Calculated properties

An inhibitor layer of trimethoxy(phenyl)silane (bound by SiPh(OMe)3 → SiC9H13O3* + ½ H2) on bare molybdenum(110) (1.54 nm² surface unit cell, packing density 0.7 molecules/nm²) was studied in r²SCAN+rVV10, where its mean C–Mo bond distance between adsorbate and surface equals 2.44 Å, its mean O–Mo bond distance between adsorbate and surface equals 2.23 Å, its mean charge of a molecule's largest adsorbed fragment from Bader analysis equals -1.80 e and its change in surface dipole moment per simulation cell from the uninhibited surface (positive when its positive end faces outward) equals 1.02 e Å.